DFT results

Formula  Symmetry  Functional  Rigidity modulus [GPa]  Modulus of elasticity in tension [GPa]
ZrTi₅C₆  C2/m, No. 12  DFT (r2SCAN)  183  442
Ba₃Pt₂Zn  Pnma, No. 62  DFT (r2SCAN)  13  35
CaTi2O5  Pmmn  DFT (PBEsol)  44  108
W₅N₆  P6₃/mcm, No. 193  DFT (r2SCAN)  242  591
Zr4As3  I-43d  r2SCAN+rVV10  67  173
Ca3Ir4Ge4  I-43m  DFT (r2SCAN)  45  121
Pd3Pt2Sb  Cmmm  DFT (r2SCAN)  43  119
Ta₃Te₄S₂  C2/m, No. 12  r2SCAN+rVV10  25  60